Calculated properties

monoclinic HfO2 (P21/c), In on Hf's site next to a vacancy of O, on the O site with 3 Hf neighbours at a mean 2.08 Å, net spin 0 μB at charge +1 and 1 μB at charge 0 by HSE06 (remark: one charge is never the lowest (negative U); the host also self-traps holes; such energies were too low in their lab check) → vertical emission energy if radiative (hole capture at charge 0) 2.37 eV, vertical photoionization energy (hole release from charge +1) 5.16 eV